Calculated properties

At the HSEsol level, a neutral calcium vacancy (V_Ca) in Ca2PdNi3As4 [P-4m2] (30-atom cell) shows an electronic density of states near the Fermi level (within about 0.4 eV) of 0.446 states/eV per atom. At the r2SCAN meta-GGA level, LaRu2In2B [P4/mmm] shows an electronic density of states near the Fermi level (within about 0.4 eV) of 0.404 states/eV per atom. At the HSE06 hybrid DFT level, Y2MnGa3(10-10) surface [P63/mmc] (4.8 Å film) shows a magnetization M of 0.58 μB/atom. According to EAM (force field), Co3Pt2Ni4 [C2/m] has a VRH shear modulus G of 62.96 GPa, an aggregate Young's modulus Y (VRH) of 170.9 GPa, a ν (Hill average) of 0.357, a polycrystalline P-wave velocity of 4.698 km s⁻¹, an isotropic aggregate VS of 2.215 km s⁻¹ and a ΘD (elastic) of 328.5 K. At the HSE06 hybrid DFT level, FeIr5(010) surface [Cm] (4.1 Å film) shows an electronic density of states near the Fermi level (within about 0.2 eV) of 0.527 states/eV per atom, a spin polarization near the Fermi level of 12.64 % and a largest on-site spin moment of 3.660 μ_B. At the r2SCAN meta-GGA level, a chromium-on-copper substitution (Cr_Cu) in 3R-CuGaO2 (14.3% Cr) (remark: doubtful) shows a largest on-site spin moment of 3.379 μ_B. According to DFT (PBEsol), a neutral calcium vacancy (V_Ca) in Ca3YAu4 [Im-3m] (32-atom cell, from the pure elements) has a formation energy of 2.34 eV. According to r2SCAN meta-GGA, Cu4LaSb3O4S2Se2 [I4mm] has a harmonic average of the effective mass of holes over crystal directions of 0.692 m0 and a mixing energy relative to Cu2Sb2O2SSe and Cu2La2O2SSe in the P4mm structure of -31.50 meV per atom. According to DFT (PBEsol), MgZrN2 [Pnma] has a formation energy of -1.43 eV atom⁻¹. According to DFT (PBEsol), a neutral scandium vacancy (V_Sc) in Sc2InN [R-3m] (28-atom cell) has an electronic density of states near the Fermi level (within about 0.4 eV) of 0.561 states/eV per atom. At the GAM level, Hf4ZrN4 [I4/m] shows an electronic density of states near the Fermi level (within about 0.4 eV) of 0.379 states/eV per atom. At the rVV10 level, a two-dimensional (2D) nanosheet of InSb5Te9 [Cm] (1 layer) (remark: doubtful) shows an electron affinity of 4.77 eV. According to MACE-MPA-0 (machine-learned potential), a platinum-on-nickel substitution (Pt_Ni) in MnPdNiAu [I-4m2] (1 in 8) has a ΔE_sub of -0.37 eV. According to HSE06 hybrid DFT, NbRhPtCu(100) surface [I-4m2] (5.9 Å film) (remark: doubtful: it includes the strain energy of another functional's geometry) has a surface energy σ of 2.69 J m⁻². According to r2SCAN meta-GGA, Be substituting for Sn (site 1 of 2) in FeSn2 [Fmmm] (1 in 24) has an a-axis length of 5.283 angstrom, a lattice parameter b of 9.287 angstrom, a c lattice constant of 9.287 angstrom, a doped-site bond distance d_avg, averaged over the 15 nearest neighbours of 3.187 angstrom and a volume change per atom of -1.296 %. According to optPBE-vdW, AuTeH [P-1] has an electronic density of states near the Fermi level (within about 0.4 eV) of 0.137 states/eV per atom. At the HISS level, a niobium-on-silicon substitution (Nb_Si) in A15 Mo3Si [Pm-3n] (25% Nb) shows an electronic density of states near the Fermi level (within about 0.4 eV) of 0.399 states/eV per atom. At the SOGGA level, Ni7PtCu [Fmm2] shows an electronic density of states near the Fermi level (within about 0.4 eV) of 1.511 states/eV per atom, a spin polarization near the Fermi level of -58.48 % and a largest on-site spin moment of 0.619 μ_B. At the DFT (PBEsol) level, VNi [P4/mmm] shows a cell volume per atom of 11.4 Å3/atom. According to DFT (PBEsol), Ni substituting for Si (9-fold site) in Ta5Si3 [Fmmm] (1 in 12) has an electronic density of states near the Fermi level (within about 0.4 eV) of 0.327 states/eV per atom. According to BEEF-vdW, Pt2Cu3Al2(11-20) surface [R3m] (4.1 Å film) (remark: doubtful: it includes the strain energy of another functional's geometry) has a surface energy σ of 1.48 J m⁻². At the PBEsol+D3(BJ) level, the (10-10) surface of CsMgBr3 [P63/mmc] (13.1 Å film) shows a surface energy σ of 0.28 J m⁻². At the PET-OMAD-S+D3(BJ) (machine-learned potential) level, Hf2ZrSnS8 [Pm] shows a frequency of the lowest Γ-point optical mode (negative values denote imaginary frequencies) of 55.28 cm^-1. According to r2SCAN meta-GGA, Bi substituting for Sn in Zr6IrSn2 [P-62m] (1 in 6) has an a-axis length of 8.005 angstrom, a c lattice constant of 3.587 angstrom, a doped-site bond distance d_avg, averaged over the 9 nearest neighbours of 3.062 angstrom and a volume change per atom of 0.464 %. At the AM05 level, a neutral iridium vacancy (V_Ir) (5-fold site) in Zr2Ir3PtSi4 [P-4m2] (40-atom cell, from the pure elements) (remark: doubtful: it includes the strain energy of another functional's geometry) shows a formation energy of 2.57 eV. At the r2SCAN meta-GGA level, the (001) surface of MoFe4 [I4/mmm] (14.5 Å film) shows a magnetization M of 2.10 μB/atom. According to r2SCAN+D3(BJ), a sheet of TiTe5 [Cmcm] (2 layers) has a mean nearest-neighbor separation of 2.826 angstrom, a thickness between the outermost atoms of 12.24 angstrom and a mean interlayer d-spacing of 7.208 angstrom. According to DFT (PBEsol), the (110) surface of Sc5Ag4In [P4/mmm] (9.6 Å film) has a surface energy σ of 1.27 J m⁻². According to r2SCAN meta-GGA, the (100) surface of TiNbSb [I4mm] (5.3 Å film) has an electronic density of states near the Fermi level (within about 0.2 eV) of 1.093 states/eV per atom. According to DFT (PBEsol), a phosphorus-on-oxygen substitution (P_O) in rutile VO2 (1 in 16) has an electronic density of states near the Fermi level (within about 0.4 eV) of 0.442 states/eV per atom, a spin polarization near the Fermi level of 65.21 %, a M_tot per cell of 6.991 μ_B and a largest on-site spin moment of 1.017 μ_B. At the PBE0@PBE level, a sheet of In6TeS3Se2 [Cm] (1 layer) shows a calculated minimum direct band gap of 2.846 eV. At the r2SCAN+SOC level, a phosphorus-on-copper substitution (P_Cu) (site 2 of 2) in famatinite-type Cu3AsSe4 (1 in 12) shows an electronic density of states near the Fermi level (within about 0.4 eV) of 0.387 states/eV per atom.